Simulation summary

PtCu3 (Pmm2) by GGA-PBEsol => R at 589 nm 61.97 %, n at 589 nm 2.539, extinction coefficient at 589 nm 3.766, extinction coefficient at 193 nm 1.671